DFT results

CH₂OH* dissociation into CH₂* and OH* on the Hf/N-terminated HfN(100) surface was studied in harmonic transition-state theory on RPBE//rev-vdW-DF2 (remark: the program warned about an electronic state), where its log10 of the rate constant of the forward reaction in s⁻¹ at 200 °C equals 9.2, its log10 of the rate constant of the forward reaction in s⁻¹ at 300 °C equals 10.0, its log10 of the rate constant of the forward reaction in s⁻¹ at 400 °C equals 10.5 and its log10 of the reverse rate constant in s⁻¹ at 300 °C, per site at unit coverages equals -2.7.
An F atom (bonded to C; one of 2 alike) of intact adsorbed CF2 on bare RuAl (110) substrate (1.00 nm⁻² coverage) was studied in PBEsol ΔSCF on r2SCAN+rVV10 geometries (remark: its lab check passed, but had no case like this; at best metastable, as a reacted form is lower), where its binding energy of the F 1s photoemission line (zero at the Fermi level, calibrated using one measured line) equals 685.34 eV.
Hᵢ diffusion in Rh (Fm3̄m, no. 225) (1 × 10⁵ Pa H₂, excl. tunneling, ideal dilute solution assumed with no compound forming) was studied in PBEsol + harmonic transition-state theory on rescaled r2SCAN geometries and vibrations (remark: the same calculation in r2SCAN missed its lab check on activation energies), where its log₁₀ of the permeability Φ (atoms m⁻¹ s⁻¹) at 100 °C equals 11.4, its log₁₀ of the permeability Φ (atoms m⁻¹ s⁻¹) at 400 °C equals 15.0 and its log₁₀ of the permeability Φ (atoms m⁻¹ s⁻¹) at 800 °C equals 16.6.
a free pair of neutral argon and bromine atoms (lowest-energy electronic solution found) was studied in scalar-relativistic r2SCAN, where its energy of the next electron configuration found above the lowest at 0.2 Å separation equals 0.81 eV, its energy of the next electron configuration found above the lowest at 0.25 Å separation equals 0.46 eV, its energy of the next electron configuration found above the lowest at 0.4 Å separation equals 0.26 eV, its energy of the next electron configuration found above the lowest at 0.45 Å separation equals 0.04 eV, its energy of the next electron configuration found above the lowest at 0.5 Å separation equals 0.34 eV and its energy of the next electron configuration found above the lowest at 0.7 Å separation equals 0.92 eV.
SiO_ads → O_ads + Si_ads on the (110) surface of tungsten was studied in rev-vdW-DF2, where its O-Si separation at the saddle point for the dissociating bond equals 1.97 Å, its magnitude of the imaginary vibrational wavenumber at the saddle point, slab kept rigid equals 91 cm⁻¹, its net Bader charge of the adsorbate at the transition state equals -0.97 e and its ZPE correction to the forward barrier equals -0.03 eV.
bismuth-doped 3C-SiC (F-43m) with [Bi_Si] = 7.6×10²⁰ cm⁻³ (1.56% of that sublattice) (neutral dopants in a periodic supercell, undoped r2SCAN lattice parameters, without SOC) was studied in r2SCAN meta-GGA (remark: not checked against measurements), where its Fermi level position above the CBM equals 0.412 eV.
Within r2SCAN+rVV10 on rev-vdW-DF2 geometries, an ordered monolayer of the thiol C10H5F17S (R-SH → RS* + H*, R = 1H,1H,2H,2H-perfluorodecyl, H* on a surface anion) on clean (001) surface of monoclinic HfO₂ (1.9 molecules/nm², 1 per cell) (remark: this kind of calculation missed its lab check; such changes were mostly too negative) is found to have a Φ_coated − Φ_uncoated (step in E_vac at zero band bending) of -0.26 eV.
Within ωB97M-V/SMD//B3LYP-D4, the hydrolytic cleavage in water of the germanium–hydrogen bond of germanium modeled as a Ge(GeH₃)(OH)₂–H cluster (microsolvated by 3 additional waters, in pure water, associative channel) (remark: this method missed its lab check; ωB97M-V's barriers for Ge and SiGe are far above those from measured etch rates) is found to have a contribution of the gas-phase electronic energy to Δ‡G at T = 25 °C of 79.3 kJ/mol, a solvation contribution to the Gibbs free energy of activation (implicit solvent, 25 °C) of 27.1 kJ/mol, a ZPE correction to the activation free energy at 25 °C of -5.4 kJ/mol, a thermal contribution to the activation enthalpy (excluding zero-point energy) at 25 °C of -2.8 kJ/mol and an entropy correction (-TΔS) to the Gibbs activation energy at 25 °C of 49.9 kJ/mol.
the gas-phase dissociative electron attachment e⁻ + n-C5H12 → CH3CH2CH2CH2CH2 + H⁻ (parent molecule: pentane) was studied in PBE0-D3(BJ)//ωB97X-D3(BJ) (remark: not checked against measurements), where its 0 K thermochemical threshold energy equals 3.57 eV.
the reaction Ti(C6H6)2* → Ti(cyclo[CCHCHCHCHCH])(C6H6)* + H* on Al-terminated Al3Ti(110) was studied in rev-vdW-DF2 (remark: this method missed its lab check; the barrier may be too low, as DFT didn't follow the whole path), where its intrinsic activation energy of the surface step, from the adsorbed reactant equals 0.73 eV and its energy of the activated complex relative to the reactant in the gas phase equals -0.06 eV.
An In atom (neighbours O at 2.05, 2.13, 2.19, 2.24 and 2.36 Å; H at 1.91 Å; nearest metal Ga at 3.06 Å; 1.91 Å from the defect) at an O vacancy holding two H (charge 0; as two H on metals; the missing O was bonded to 3 In and 1 Zn; nearest metals In at 2.0 Å, In at 2.2 Å, In at 2.3 Å, Zn at 3.1 Å and Ga at 3.6 Å) in amorphous mixed oxide of indium, gallium and zinc in the atomic proportions 2:1:1 was studied in HSE06 ΔSCF on r2SCAN geometries (remark: not checked against measurements; a learned potential made the glass), where its In 3d core-level shift (CLS) from the mean In binding energy in the pristine film equals 0.22 eV.
Within r2SCAN-D4//ωB97X-D3(BJ), the gas-phase reaction NbBr₅ + N₂H₄ → Nb(NH₂NH)Br₄ + HBr (remark: the same calculation in ωB97M-V missed its lab check on activation energies) is found to have an enthalpy of the singlet transition state for step 1 of 2 relative to the separated reactants at 298 K of -41.5 kJ/mol.
Within r2SCAN+rVV10, the reaction O-H* + (O)2AlMe* → (O)3Al* + CH4 (later ligand exchange; following O-H* + AlMe3 → O-AlMe2* + CH4 and then O-H* + O-AlMe2* → (O)2AlMe* + CH4; the grafted Al is bonded to one Al, two O and one OH of the surface) on hydroxylated α-Al₂O₃(0001) surface (15.3 bridging OH nm⁻²) (surface cell area 1.37 nm²) (remark: not checked against measurements) is found to have an overall reaction energy, products separated of 1.78 eV and a reaction energy to the separated products at the best site found of 1.40 eV.
one Y atom on a perfect, vacancy-free 1H-MoTe₂ ML sheet (freestanding) (at the top of the penetration barrier) was studied in r2SCAN+rVV10, where its distance of the atom from the monolayer mid-plane equals 2.73 Å, its Bader partial charge of yttrium equals 1.63 e, its local magnetic moment on the Y atom from Hirshfeld partitioning equals 0.09 Bohr magnetons, its N↑ − N↓ equals 1 Bohr magnetons, its closest Y–Te distance equals 2.79 Å and its closest Y–Mo distance equals 3.20 Å.
Ta6Ga5 (P63/mmc) (r2SCAN structure) was studied in HSE06 hybrid DFT, where its average Fermi velocity equals 4.45 ×10⁵ m/s.
A Ga atom (bonded to 4 O; to 5 O without the defect; 2.66 Å from the defect) at interstitial H (charge +1; as a hydroxyl; nearest metals Ga at 2.4 Å, Ga at 2.4 Å, Ga at 2.7 Å, Ga at 2.7 Å and Ga at 2.7 Å) in Ga₂O₃ (amorphous) was studied in r2SCAN meta-GGA (remark: such values missed their lab check; a learned potential made the glass), where its ⁷¹Ga NMR quadrupolar coupling parameter C_Q equals 18.6 MHz and its electric field gradient asymmetry parameter equals 0.34.
Within ωB97M-V//PBE0-D3(BJ), the gas-phase reaction Hf(OMe)3(OiPr) → HfH(OMe)3 + Me2CO (remark: not checked against measurements; the saddle lies below the separated products) is found to have an enthalpy of activation, ΔH‡, at T = 298 K for one step of 176.6 kJ/mol, a one-step free-energy barrier, ΔG‡, at T = 298 K and p = 1 bar of 181 kJ/mol, a one-step free-energy barrier, ΔG‡, at T = 500 K and p = 1 bar of 181 kJ/mol and a one-step free-energy barrier, ΔG‡, at T = 700 K and p = 1 bar of 181 kJ/mol.
[MoO(OH)₄]⁻ dissolved in water (distorted square pyramidal, doublet) was studied in B3LYP-D4/C-PCM with no outer waters, where its highest harmonic frequency equals 3768 cm⁻¹.
Within DFT-LDA, 2L α-In₂Se₃ (AbBcA/BaCcB, tetrahedral sides outward) (at 0.5 GPa vertical pressure, sites listed from the bottom up, capitals for anions) (remark: not checked against measurements; a layer's own planes slip at some shifts, so it may keep its form only by symmetry) is found to have a d_int (distance between the layers' facing atomic planes) of 2.705 Å, an electrostatic potential jump from the vacuum below to the vacuum above of 47.1 mV, an in-plane rigid-layer mode frequency of 15.5 cm⁻¹, a rigid-layer breathing mode frequency of 26.8 cm⁻¹ and a mean on-site electrostatic potential of the top layer with respect to that of the bottom layer of 47.8 mV.
A Ga atom (bonded to 5 O; 2.41 Å from the defect) at interstitial H (charge +1; as a hydroxyl; nearest metals Ga at 2.4 Å, Ga at 2.5 Å, In at 2.6 Å, In at 2.9 Å and In at 3.1 Å) in indium gallium oxide (amorphous, 1 In per 2 Ga) was studied in r2SCAN meta-GGA (remark: not checked against measurements; a learned potential made the glass; without the cell's charged background, about 0.2 eV higher per unit of positive charge; with the core hole its sign may differ), where its initial-state ΔBE(Ga 1s) vs. the Ga mean in the defect-free film equals 0.22 eV and its initial-state gallium 1s core-electron binding energy minus that of the same atom without the defect equals 0.03 eV.
gaseous Cu(OH)2⁻ (singlet, anion of: dihydroxocopper) was studied in ωB97X-D3(BJ), where its zero-point energy correction equals 0.663 eV, its lowest harmonic frequency equals 145 cm⁻¹ and its highest harmonic frequency equals 3868 cm⁻¹.
An O atom (bonded to 1 In, 1 Ga and 1 Zn at 1.86 to 2.05 Å) in amorphous InGaZnO4 of low density (4.75 g/cm³) (defect-free, quenched sample 7) was studied in HSE06 on r2SCAN geometries (remark: such values missed their lab check; a learned potential made the glass), where its electric quadrupole coupling constant C_Q of the O-17 nucleus equals 4.29 MHz.
Sr-doped polar orthorhombic HfO₂ (Pca2₁) with Sr on 3.12% of cation sites and charge-compensating vacancies on 1.56% of O sites (no applied stress, one SQS realization with cell contents Hf₃₁SrO₆₃) was studied in HSE06 hybrid DFT (remark: not checked against measurements), where its unit-cell parameter a equals 5.257 Å, its cell parameter b equals 5.041 Å and its unit-cell edge c equals 5.085 Å.
the gas-phase dissociative ionization e⁻ + GeCl2Br2 → GeClBr2⁺ + Cl + 2 e⁻ was studied in ωB97M-V//ωB97X-D3(BJ) (remark: not checked against measurements), where its 0 K thermochemical threshold energy equals 11.92 eV.
the gas-phase dissociative electron attachment e⁻ + BF(OH) → BF + OH⁻ was studied in r2SCAN-D4//ωB97X-D3(BJ) (remark: not checked against measurements), where its 0 K thermochemical threshold energy equals 2.73 eV.
A Ga atom (neighbours O at 1.85, 1.87 and 1.95 Å; nearest metal Zn at 2.81 Å; 1.97 Å from the defect) with the most spin in its sphere at an O vacancy holding one H (charge 0; as H on metal; the missing O was bonded to 2 Ga and 1 Zn; nearest metals Zn at 1.9 Å, Ga at 2.0 Å, Ga at 2.0 Å, Zn at 2.5 Å and Ga at 3.3 Å) in amorphous Ga-Zn oxide (Ga:Zn = 1:2) was studied in r2SCAN meta-GGA (remark: not checked against measurements; a learned potential made the glass; it may ionize in a larger cell; this method's Ga and In couplings were 30 to 70% too small in two measured radicals; the isotropic part lacks core polarization; this form is never the stable one in HSE06), where its ⁶⁹Ga isotropic hyperfine coupling constant equals 2343 MHz, its smallest-magnitude ⁶⁹Ga A-tensor principal value equals 2272 MHz, its principal ⁶⁹Ga hyperfine coupling constant of intermediate magnitude equals 2277 MHz and its ⁶⁹Ga hyperfine tensor eigenvalue of greatest magnitude equals 2481 MHz.
the Ta(110) slab with a single C-for-Ta substitution at 2.2 Å depth (off-site relaxation of C) was studied in BEEF-vdW on rescaled rev-vdW-DF2 geometries (remark: the same calculation in rev-vdW-DF2 missed its lab check on pure metals; metastable, as a structure with a displaced host atom lies over 1 eV lower), where its C-on-Ta formation energy E_form (chemical potentials: gas-phase CH₄ − 2 H₂ for C, elemental solid for Ta) equals 2.94 eV and its energy change on moving the impurity to this site from an equivalent site 4.6 Å below the surface equals -0.16 eV.
monoclinic (P21/c) HfO2 with La on 6.25% of the cation sites and Ta on 6.25% of the cation sites (clamped to the polar phase's (001) plane at +2% biaxial strain, in its own lowest orientation, one quasi-random Hf28La2Ta2O64 cell) was studied in r2SCAN+rVV10, where its ECN(La) equals 6.6, its d_mean(La), bond length equals 2.349 Å, its ECN(Hf) equals 6.6, its d_mean(Hf), bond length equals 2.125 Å, its ECN(Ta) equals 6.3 and its d_mean(Ta), bond length equals 2.035 Å.
Within RPBE on rescaled r2SCAN geometries, hydrogen trapped by the molybdenum vacancy in Mo₂C (molybdenum carbide) (Pbcn, no. 60) (H with 3 Mo and 1 C neighbors) (remark: not checked against measurements) is found to have an E_b of interstitial H to the vacancy (no ZPE, E_b > 0 for attraction) of 0.31 eV and a vacancy trap binding energy for the hydrogen interstitial (attraction positive, r2SCAN ZPVE included) of 0.26 eV.
Within HSE06 (partly with r2SCAN force constants) + T-matrix and Boltzmann transport, a Sn dopant on an Al site in w-AlN (-1 charge state, 1 × 10²⁰ defects per cm³, excluding scattering by free carriers, isotropic average) (remark: the same calculation in r2SCAN missed its lab check on dopants that give free carriers; the defect's scattering is probably a little low) is found to have a lattice thermal conductivity reduction at 300 K of 72 % and an increase in thermal resistivity at 300 K of 7.6 m K/kW.
Within ωB97M-V//PBE0-D3(BJ), gaseous In(OH)2 is found to have a spin multiplicity 2S+1 of the electronic ground state of 2.
C₂H₄ on hydroxylated rutile SnO₂(110) (4.7 terminal OH, 4.7 bridging OH per nm²) (molecular adsorption, coverage 0.78 nm⁻²) was studied in r2SCAN+rVV10 (remark: not checked against measurements; depends on the slab's thickness), where its E_ads (negative for stable adsorption) equals -0.29 eV.